Computed values

Compound  Space group  Case  Theory  Remark  Highest zone-center phonon frequency [cm⁻¹]
SeV  P63/mmc  -  r²SCAN  not the ground state; without LO-TO splitting  254
AuO6ScSr2  Fm-3m  -  r²SCAN  without LO-TO splitting  794
Ag2Rh3Sb  P-3m1  +2.4% equibiaxial strain in (0001)  PET-OMAD-S (machine-learned potential)  without LO-TO splitting  226
Al5Bi2PSb2  R3m  -  LDA  without LO-TO splitting  416
MoO8V2  Cmm2  uniaxial [100] strain of +2%  GGA-PBEsol  without LO-TO splitting  961
NiAs-type PtSn  P63/mmc  +1.6% biaxial strain in the (11-20) plane, other dimensions held  HSE  without LO-TO splitting  175
C3Si2W  Imm2  uniaxial [001] strain of +1.5%  PET-OMat-S (machine-learned potential)  without LO-TO splitting  734
CaKO4RbSn  P2/m  +3% equibiaxial strain in (001)  GGA-PBEsol  without LO-TO splitting  493
CSi3Sn4  P3m1  -  HSE  without LO-TO splitting  558
GeLaPRu2  I4mm  -  GGA-PBEsol  without LO-TO splitting  368
Rh9Ta2Zr  P-3m1  uniaxial [11-20] strain of -2%  PET-OMat-S (machine-learned potential)  without LO-TO splitting  248
Au6Se6Te  R-3m  -  GGA-PBEsol  without LO-TO splitting  212